First-principles data

rock-salt CdS (Fm-3m); DFT (r2SCAN); mean Bader charge on cadmium atoms: 1.03 e; mean Bader charge on sulfur atoms: -1.03 e
trigonal Ti₃RhBa₄O₁₂ (P3m1); DFT (r2SCAN); shear modulus μ: 73.2 GPa; Young's modulus: 186 GPa; transverse contraction ratio: 0.27; density ρ: 6.18 g cm⁻³; bulk modulus of elasticity: 133 GPa; universal anisotropy index A^U: 0.19
tetragonal Zr₅GeSb₂ (I4/mcm); DFT (r2SCAN); DOS at EF with SOC: 0.59 per eV per atom
tetragonal GaLa₈Sb₅ (I-4); r2SCAN+rVV10; DOS at EF with SOC: 1.06 per eV per atom